Calculated properties

At the r²SCAN level, orthorhombic SrMg4Cu in Pmma, #51 (remark: metallic, and in good metals electrons carry most of the heat) shows a B/G of 1.60, a speed of longitudinal sound waves of 4.84 km s⁻¹, a transverse sound velocity of 2.82 km s⁻¹, a Debye sound velocity vD of 3.13 km s⁻¹, a characteristic Debye temperature Θ of 320 K and a minimum lattice thermal conductivity of 0.69 W/(m·K). At the r2SCAN+rVV10 level, monoclinic UO2(C2O4)·3H2O in P21/c, #14 shows a B/G of 2.13, a speed of longitudinal sound waves of 2.68 km s⁻¹, a transverse sound velocity of 1.44 km s⁻¹, a Debye sound velocity vD of 1.61 km s⁻¹, a characteristic Debye temperature Θ of 211 K and a minimum lattice thermal conductivity of 0.60 W/(m·K). At the r²SCAN level, hexagonal Ca3SbBO3 in P63/mmc, #194 shows a B/G of 1.46, a speed of longitudinal sound waves of 6.10 km s⁻¹, a transverse sound velocity of 3.65 km s⁻¹, a Debye sound velocity vD of 4.04 km s⁻¹, a characteristic Debye temperature Θ of 457 K and a minimum lattice thermal conductivity of 1.1 W/(m·K). At the r2SCAN+rVV10 level, CaSnI4 in C2/m shows a B/G of 1.88, a speed of longitudinal sound waves of 2.34 km s⁻¹, a transverse sound velocity of 1.30 km s⁻¹, a Debye sound velocity vD of 1.45 km s⁻¹, a characteristic Debye temperature Θ of 126 K and a minimum lattice thermal conductivity of 0.23 W/(m·K). At the r2SCAN+rVV10 level, monoclinic Sr6Pd2Cu in C2/m, #12 (remark: metallic, and in good metals electrons carry most of the heat) shows a B/G of 2.23, a speed of longitudinal sound waves of 2.79 km s⁻¹, a transverse sound velocity of 1.48 km s⁻¹, a Debye sound velocity vD of 1.65 km s⁻¹, a characteristic Debye temperature Θ of 145 K and a minimum lattice thermal conductivity of 0.28 W/(m·K). At the r²SCAN level, alpha-Sr3(PO4)2 in R-3m shows a B/G of 1.95, a speed of longitudinal sound waves of 5.99 km s⁻¹, a transverse sound velocity of 3.30 km s⁻¹, a Debye sound velocity vD of 3.68 km s⁻¹, a characteristic Debye temperature Θ of 469 K and a minimum lattice thermal conductivity of 1.3 W/(m·K). According to r2SCAN+rVV10, trigonal Ba2P in P-3m1, #164 (remark: metallic, and in good metals electrons carry most of the heat) has a B/G of 3.03, a speed of longitudinal sound waves of 2.42 km s⁻¹, a transverse sound velocity of 1.16 km s⁻¹, a Debye sound velocity vD of 1.30 km s⁻¹, a characteristic Debye temperature Θ of 105 K and a minimum lattice thermal conductivity of 0.19 W/(m·K). According to r²SCAN, monoclinic BiTa3O9 in P21/m, #11 has a B/G of 1.45, a speed of longitudinal sound waves of 5.10 km s⁻¹, a transverse sound velocity of 3.06 km s⁻¹, a Debye sound velocity vD of 3.38 km s⁻¹, a characteristic Debye temperature Θ of 429 K and a minimum lattice thermal conductivity of 1.1 W/(m·K). According to r²SCAN, orthorhombic MgPd8Al2 in Immm, #71 (remark: metallic, and in good metals electrons carry most of the heat) has a B/G of 3.20, a speed of longitudinal sound waves of 4.81 km s⁻¹, a transverse sound velocity of 2.26 km s⁻¹, a Debye sound velocity vD of 2.54 km s⁻¹, a characteristic Debye temperature Θ of 306 K and a minimum lattice thermal conductivity of 0.85 W/(m·K). According to r2SCAN+rVV10, triclinic AgNb2F12 in P-1, #2 has a B/G of 2.21, a speed of longitudinal sound waves of 2.83 km s⁻¹, a transverse sound velocity of 1.50 km s⁻¹, a Debye sound velocity vD of 1.68 km s⁻¹, a characteristic Debye temperature Θ of 207 K and a minimum lattice thermal conductivity of 0.56 W/(m·K). According to r²SCAN, Y2NiGa3 in Pmm2 (remark: metallic, and in good metals electrons carry most of the heat) has a B/G of 1.70, a speed of longitudinal sound waves of 4.94 km s⁻¹, a transverse sound velocity of 2.84 km s⁻¹, a Debye sound velocity vD of 3.15 km s⁻¹, a characteristic Debye temperature Θ of 349 K and a minimum lattice thermal conductivity of 0.82 W/(m·K). At the r²SCAN level, tetragonal Y5RuAg4 in P4/mmm, #123 (remark: metallic, and in good metals electrons carry most of the heat) shows a B/G of 2.51, a speed of longitudinal sound waves of 4.13 km s⁻¹, a transverse sound velocity of 2.11 km s⁻¹, a Debye sound velocity vD of 2.36 km s⁻¹, a characteristic Debye temperature Θ of 247 K and a minimum lattice thermal conductivity of 0.58 W/(m·K). According to r²SCAN, trigonal SrMgPd2Ga2 in P-3m1, #164 (remark: metallic, and in good metals electrons carry most of the heat) has a B/G of 2.32, a speed of longitudinal sound waves of 4.18 km s⁻¹, a transverse sound velocity of 2.18 km s⁻¹, a Debye sound velocity vD of 2.44 km s⁻¹, a characteristic Debye temperature Θ of 266 K and a minimum lattice thermal conductivity of 0.64 W/(m·K). According to r²SCAN, Ca2InTaO6 in C2/m has a B/G of 2.13, a speed of longitudinal sound waves of 6.64 km s⁻¹, a transverse sound velocity of 3.57 km s⁻¹, a Debye sound velocity vD of 3.98 km s⁻¹, a characteristic Debye temperature Θ of 509 K and a minimum lattice thermal conductivity of 1.4 W/(m·K). According to r²SCAN, tetragonal La2AgIn in P4/mmm, #123 (remark: metallic, and in good metals electrons carry most of the heat) has a B/G of 2.85, a speed of longitudinal sound waves of 3.27 km s⁻¹, a transverse sound velocity of 1.60 km s⁻¹, a Debye sound velocity vD of 1.80 km s⁻¹, a characteristic Debye temperature Θ of 174 K and a minimum lattice thermal conductivity of 0.38 W/(m·K). According to r²SCAN, κ-Hf9W4Ni (remark: metallic, and in good metals electrons carry most of the heat) has a B/G of 2.50, a speed of longitudinal sound waves of 4.04 km s⁻¹, a transverse sound velocity of 2.07 km s⁻¹, a Debye sound velocity vD of 2.31 km s⁻¹, a characteristic Debye temperature Θ of 255 K and a minimum lattice thermal conductivity of 0.62 W/(m·K). According to r²SCAN, tetragonal Ta6MoFe in I4/mmm, #139 (remark: metallic, and in good metals electrons carry most of the heat) has a B/G of 2.52, a speed of longitudinal sound waves of 4.55 km s⁻¹, a transverse sound velocity of 2.32 km s⁻¹, a Debye sound velocity vD of 2.60 km s⁻¹, a characteristic Debye temperature Θ of 302 K and a minimum lattice thermal conductivity of 0.78 W/(m·K). At the r²SCAN level, orthorhombic FeCo3 in Immm, #71 (remark: metallic, and in good metals electrons carry most of the heat) shows a B/G of 1.82, a speed of longitudinal sound waves of 6.37 km s⁻¹, a transverse sound velocity of 3.59 km s⁻¹, a Debye sound velocity vD of 3.99 km s⁻¹, a characteristic Debye temperature Θ of 531 K and a minimum lattice thermal conductivity of 1.5 W/(m·K). According to r²SCAN, trigonal Pd7Pt4Ag in P-3m1, #164 (remark: metallic, and in good metals electrons carry most of the heat) has a B/G of 3.42, a speed of longitudinal sound waves of 4.32 km s⁻¹, a transverse sound velocity of 1.98 km s⁻¹, a Debye sound velocity vD of 2.23 km s⁻¹, a characteristic Debye temperature Θ of 268 K and a minimum lattice thermal conductivity of 0.75 W/(m·K). At the r²SCAN level, cubic YMgCuAg in F-43m, #216 (remark: metallic, and in good metals electrons carry most of the heat) shows a B/G of 4.03, a speed of longitudinal sound waves of 4.03 km s⁻¹, a transverse sound velocity of 1.74 km s⁻¹, a Debye sound velocity vD of 1.97 km s⁻¹, a characteristic Debye temperature Θ of 217 K and a minimum lattice thermal conductivity of 0.57 W/(m·K). At the r²SCAN level, Na2Ca3Si3O10 in C2/c shows a B/G of 1.81, a speed of longitudinal sound waves of 6.96 km s⁻¹, a transverse sound velocity of 3.92 km s⁻¹, a Debye sound velocity vD of 4.36 km s⁻¹, a characteristic Debye temperature Θ of 551 K and a minimum lattice thermal conductivity of 1.5 W/(m·K). At the r²SCAN level, PdCu2Zn6 in P-62m (remark: metallic, and in good metals electrons carry most of the heat) shows a B/G of 4.00, a speed of longitudinal sound waves of 4.37 km s⁻¹, a transverse sound velocity of 1.89 km s⁻¹, a Debye sound velocity vD of 2.14 km s⁻¹, a characteristic Debye temperature Θ of 267 K and a minimum lattice thermal conductivity of 0.80 W/(m·K). According to r2SCAN+rVV10, monoclinic C8H8Cu2N8 in P21/c, #14 has a B/G of 3.21, a speed of longitudinal sound waves of 4.79 km s⁻¹, a transverse sound velocity of 2.25 km s⁻¹, a Debye sound velocity vD of 2.53 km s⁻¹, a characteristic Debye temperature Θ of 341 K and a minimum lattice thermal conductivity of 1.1 W/(m·K). At the r²SCAN level, cubic Mg8Ir4B in Fd-3m, #227 (remark: metallic, and in good metals electrons carry most of the heat) shows a B/G of 2.54, a speed of longitudinal sound waves of 4.50 km s⁻¹, a transverse sound velocity of 2.29 km s⁻¹, a Debye sound velocity vD of 2.56 km s⁻¹, a characteristic Debye temperature Θ of 295 K and a minimum lattice thermal conductivity of 0.76 W/(m·K). According to r²SCAN, LaFeRuSi2 in I-4m2 (remark: metallic, and in good metals electrons carry most of the heat) has a B/G of 1.86, a speed of longitudinal sound waves of 5.47 km s⁻¹, a transverse sound velocity of 3.06 km s⁻¹, a Debye sound velocity vD of 3.41 km s⁻¹, a characteristic Debye temperature Θ of 392 K and a minimum lattice thermal conductivity of 0.96 W/(m·K). At the r²SCAN level, orthorhombic SrAu3Al3 in Pmmn, #59 (remark: metallic, and in good metals electrons carry most of the heat) shows a B/G of 2.72, a speed of longitudinal sound waves of 3.92 km s⁻¹, a transverse sound velocity of 1.95 km s⁻¹, a Debye sound velocity vD of 2.18 km s⁻¹, a characteristic Debye temperature Θ of 241 K and a minimum lattice thermal conductivity of 0.60 W/(m·K). According to r²SCAN, tetragonal Li3NbO4 (lithium orthoniobate) in I4/mmm, #139 has a B/G of 1.15, a speed of longitudinal sound waves of 7.85 km s⁻¹, a transverse sound velocity of 4.99 km s⁻¹, a Debye sound velocity vD of 5.48 km s⁻¹, a characteristic Debye temperature Θ of 787 K and a minimum lattice thermal conductivity of 2.3 W/(m·K). According to r²SCAN, orthorhombic Sr4Pt3Ga in Pmm2, #25 (remark: metallic, and in good metals electrons carry most of the heat) has a B/G of 2.20, a speed of longitudinal sound waves of 3.16 km s⁻¹, a transverse sound velocity of 1.68 km s⁻¹, a Debye sound velocity vD of 1.88 km s⁻¹, a characteristic Debye temperature Θ of 185 K and a minimum lattice thermal conductivity of 0.40 W/(m·K). According to r²SCAN, Ag2Ga2Se3S in C2 has a B/G of 2.91, a speed of longitudinal sound waves of 3.73 km s⁻¹, a transverse sound velocity of 1.81 km s⁻¹, a Debye sound velocity vD of 2.04 km s⁻¹, a characteristic Debye temperature Θ of 211 K and a minimum lattice thermal conductivity of 0.49 W/(m·K). At the r2SCAN+rVV10 level, orthorhombic Ca2MgBiSb in Cmc21, #36 shows a B/G of 1.49, a speed of longitudinal sound waves of 3.79 km s⁻¹, a transverse sound velocity of 2.26 km s⁻¹, a Debye sound velocity vD of 2.50 km s⁻¹, a characteristic Debye temperature Θ of 239 K and a minimum lattice thermal conductivity of 0.48 W/(m·K). At the r2SCAN+U level, rhombohedral CrTa3(PO4)6 in R3, #146 shows a B/G of 1.45, a speed of longitudinal sound waves of 5.64 km s⁻¹, a transverse sound velocity of 3.39 km s⁻¹, a Debye sound velocity vD of 3.75 km s⁻¹, a characteristic Debye temperature Θ of 463 K and a minimum lattice thermal conductivity of 1.2 W/(m·K). According to r2SCAN+rVV10, trigonal AgC2N3 (silver dicyanamide) in P3121, #152 has a B/G of 4.24, a speed of longitudinal sound waves of 2.85 km s⁻¹, a transverse sound velocity of 1.21 km s⁻¹, a Debye sound velocity vD of 1.36 km s⁻¹, a characteristic Debye temperature Θ of 171 K and a minimum lattice thermal conductivity of 0.52 W/(m·K).